DFT results

Formula; Space group; System; Method; Substitution energy [eV]
Mg2ZrFeRh4; P4/mmm; Sn_Mg (site 1 of 2), 1 out of 8; PET-OMat-S (machine-learned potential); -0.16